Calculated properties

Q: What does DFT (LDA) give for a zirconium dopant on a titanium site in titanium nitride (sublattice concentration 1/16)?
A: The density of states within about 0.4 eV of the Fermi energy is 0.380 states/eV per atom.

Q: What does DFT-PBE give for a fluorine dopant on an oxygen site (2-fold site) in InVO3 (space group No. 155) (16.7% F doping)?
A: The density of states within about 0.4 eV of the Fermi energy is 0.339 states/eV per atom, the DOS spin polarization near EF is 81.52 %, the total spin moment ms of the cell is 4.868 μB and the largest local spin magnetic moment μ_spin is 1.752 μB.

Task: estimate the DFT-PBE result for a scandium dopant on a vanadium site in VSiC2 (space group No. 160) (sublattice concentration 1/7).
Answer: density of states within about 0.4 eV of the Fermi energy 0.408 states/eV per atom

Task: estimate the DFT-r2SCAN result for TiMoSi (space group No. 46).
Answer: density of states within about 0.4 eV of the Fermi energy 0.698 states/eV per atom

Task: estimate the DFT-PBE result for Al substituting for Si in orthorhombic PtSi (space group Pnma) (6.25% Al).
Answer: density of states within about 0.4 eV of the Fermi energy 0.225 states/eV per atom

Task: estimate the DFT-PBEsol result for CoNiAg2Cu4 (space group No. 6).
Answer: density of states within about 0.4 eV of the Fermi energy 0.723 states/eV per atom, DOS spin polarization near EF -46.21 %, largest local spin magnetic moment μ_spin 1.671 μB and mixing enthalpy with respect to P3m1 CoAgCu2 and P3m1 NiAgCu2 8.586 meV per atom

Task: estimate the DFT-PBE result for a mercury dopant on an indium site (next to 4 Sb) in In2Ga4PSb5 (space group No. 6) (sublattice concentration 1/4).
Answer: density of states within about 0.4 eV of the Fermi energy 0.156 states/eV per atom

Q: What does DFT-r2SCAN give for AlB3P4 (space group C2/m)?
A: The density of states within about 0.4 eV of the Fermi energy is 0.065 states/eV per atom.